orthorhombic RbTl$_{3}$Ta$_{2}$S$_{2}$Br$_{10}$ (Pmm2) by PET-MAD-S 1.6 (machine-learned potential) (remark: doubtful: the cell and its end members may not have kept one structure) → ΔE$_{mix}$ vs. I4mm Tl$_{2}$TaSBr$_{5}$ and I4mm Rb$_{2}$TaSBr$_{5}$ -1.643 meV atom⁻¹